Simulation summary

r²SCAN+SOC gives L12 Fe₃Ga (strained +1.5% in shear between [001] and [110]) a total magnetic moment per atom of 1.82 μ_B/atom.

DFT (PBEsol) gives SrPbO2 (Pmmn) (on the lattice of SrSnO2) (remark: without LO-TO splitting) an ω_max(Γ) of 609 cm-1.